formula	symmetry	system	method	result
Cs2CO3	P21/c	neutral Cs vacancy (12-fold site), 24-atom cell	DD-r2SCANH	calculated maximum gap around the Fermi energy 5.217 eV; calculated HOMO-LUMO gap 1.432 eV; largest single-site spin moment (m_max) 0.395 μ_B
AuBr₇Cs₂	I4/mmm	-	r²SCAN	calculated maximum gap around the Fermi energy 1.453 eV; calculated HOMO-LUMO gap 1.453 eV